Computed values

1. (2×1)-reconstructed Si0.5Ge0.5(100) surface with each dimer atom terminated by one chlorine atom, etch step (*Ge)2GeCl2 + HCl(g) → (*Ge)GeCl3 + *GeH (HCl breaking the Ge-Ge back bond; once the site has reacted with 1 HCl), germanium atom with starting bonds of 2.17 and 2.18 Å to chlorine and 2.45 and 2.46 Å to germanium, losing the 2.46 Å bond, 1.22 nm² simulation cell: rev-vdW-DF2//r2SCAN+rVV10 (remark: not checked against measurements; includes the strain of a crowded layer; one random arrangement of the alloy) reactant adsorption energy (negative if bound) -0.19 eV, E_rxn (product minus isolated reactants) -0.19 eV
2. the reaction SiCl2* → SiCl* + Cl* on Si-terminated Mo3Si(110) precovered with 14.8 N per nm², 1.35 nm² cell: r2SCAN+rVV10//rev-vdW-DF2 (remark: the same calculation in rev-vdW-DF2 missed its lab check on clean surfaces' barriers; the layer has a lower arrangement that the search missed; the surface itself rearranges; may include a further rebuilding of the surface; any barrier to entering the layer is left out) transition-state level on the energy profile, with the gas-phase reactant as zero -2.14 eV
3. beta-silicon nitride, Tc_{Si} center, total magnetic moment 2 μB for q = +1 and 1 μB for q = 0: r2SCAN meta-GGA (remark: such barriers missed their lab check, and real ones can be far lower) classical hole capture barrier at charge 0 from the configuration coordinate diagram 0.26 eV, Marcus activation energy for hole capture by the defect in charge state 0 0.24 eV
4. TaB2 (P6/mmm), K migration by the vacancy mechanism, on Ta's site, paired with a vacancy of Ta: RPBE on r2SCAN geometries (remark: the same calculation in r2SCAN missed its lab check) Q at fixed vacancy concentration 6.19 eV
5. F at the Σ13 symmetric tilt grain boundary of fcc Cu with boundary plane (431) and tilt axis [-111], one segregated atom for every 0.98 nm² of boundary: r2SCAN meta-GGA (remark: not checked against measurements) free surface segregation energy E_seg (bulk Cu substitutional reference, most stable site on either fracture surface, exothermic negative) -2.75 eV
6. the reaction Al(C2H5)I2* → Al(C2H5)I* + I* on Al-terminated D023-ZrAl3(110): rev-vdW-DF2 Al-I bond length in the transition state (breaking bond) 3.32 angstrom, modulus of the imaginary harmonic frequency of the transition structure on a rigid slab 17 cm^-1, net adsorbate charge at the transition state from Bader analysis -1.11 e, E_ZPE(TS) − E_ZPE(IS) -0.01 eV
7. reaction HCOOH* → HCO* + OH* on Ru(10-15) precovered with 2.2 tmm per nm², 1.35 nm² cell, tmm: trimethylenemethane: harmonic transition-state theory on optB88-vdW//rev-vdW-DF2 (remark: the same calculation in rev-vdW-DF2 missed its lab check on clean surfaces' barriers; the layer has a lower arrangement that the search missed; counts from the reactant's rearranged layer; the search may have missed a lower arrangement of the layer; any barrier to entering the layer is left out) log10 of the reactive uptake coefficient at 300 °C, excluding site blocking by the layer 0.0
8. surface reaction Ru(C2H5)F4* + H* ⟶ RuF4* + C2H6* on the Al/Ru-terminated RuAl(110) slab: harmonic transition-state theory on r2SCAN+rVV10//rev-vdW-DF2 (remark: the same calculation in rev-vdW-DF2 missed its lab check on barriers; the energy of spin polarization is rev-vdW-DF2's; only an estimate, as no saddle converged; the slab's lower magnetic state isn't used) log10 of the site-normalized forward rate constant in s⁻¹ at unit coverages, 200 °C -9.1, log10 of the site-normalized forward rate constant in s⁻¹ at unit coverages, 300 °C -5.0, log10 of the site-normalized forward rate constant in s⁻¹ at unit coverages, 400 °C -2.2, log10 of the reverse reaction rate per site in s⁻¹ at unit coverages and 300 °C -5.5
9. α-quartz silica, Al_{Si}–Sn_{Si} pair, charge 0, spin 1/2, about C1 symmetry, nucleus: Si with 4 O at 1.59 to 1.62 Å, 3.34 Å from the atom with the most spin: r2SCAN on HSE06 geometries (remark: HSE06, which gave the structure, may spread the hole too far) spin-up minus spin-down electron count in the atom's Voronoi cell -0.001 electrons
10. wurtzite gallium nitride, Co_{Ga} center, defects of charge +2 at 1×10²⁰ cm⁻³, no scattering by free electrons or holes, mean over crystal directions: r2SCAN + T-matrix and Boltzmann transport (remark: this method missed its lab check on dopants that give free carriers; the defect's scattering is probably a little low; the change in the bonds probably reaches beyond the atoms calculated) lattice thermal conductivity κ_L at 300 K for a boundary mean free path of 20 nm 17.1 W/(m·K), lattice thermal conductivity κ_L at 300 K for a boundary mean free path of 100 nm 40.5 W/(m·K), lattice thermal conductivity κ_L at 300 K for a boundary mean free path of 1000 nm 87.4 W/(m·K)
11. near-interface Al_In in an a-Al2O3/a-In3GaZn2O8 stack, 5-coordinated site (all O) in amorphous In3GaZn2O8, 0.7 Å away from interface 1: HSE06 hybrid DFT (remark: one site in one model; shallow levels aren't counted) charge state stable throughout the band gap of amorphous In3GaZn2O8 0.00 e
12. perovskite BaTiO3 supercell of 8 formula units with 1 Ti replaced by Ga and 1 H added interstitially, lowest-energy config. found, stress = 0, SG P1, pseudocubic a ≤ b ≤ c, single domain, 0 K, const. strain: r2SCAN+rVV10 with PBEsol's Born charges and ε∞ (remark: this method missed its lab check; the cell is polar, so this may be a frozen ferroelectric's response) effective dielectric constant along the a axis over a ±1 MV/cm field range 156, ΔP_a at E = 1 MV/cm (stiffer polarity) 13.46 μC cm⁻², stored energy density at 1 MV/cm along a (stiffer field polarity) 4.29 J/cm³, P_ind at 1 MV/cm along the more polarizable of +a and −a 14.06 μC cm⁻², volumetric energy density on charging to 1 MV cm⁻¹ in the dielectrically softer sense along a 5.49 J/cm³